Simulation summary

Ni3Pd3AgBi (Amm2), magnetic ordering: ferromagnetic | HISS | calculated band gap 0.00 eV
HfLi4Zn (F-43m) | OFR2 | formation energy 0.26 eV per atom